First-principles data

With PBEsol, we obtain for Mg2LaPt2 (space group Fmmm) a θD^el of 193.3 K.
Calculations on VCr3Ru4 (space group Im-3m) with SevenNet-l3i5 (machine-learned potential) yield a θD^el of 318.8 K.